{"compound": "LaYV2O8", "space_group": "I-4m2", "system": "(100) surface, 3.6 Å film", "method": "DFT-PBE", "electron affinity (EA) [eV]": 3.53}
{"compound": "FeCoNa₂F₆", "space_group": "C2/m", "system": "(110) face, 8.9 Å thick film", "method": "DFT (r2SCAN)", "electron affinity (EA) [eV]": 3.77}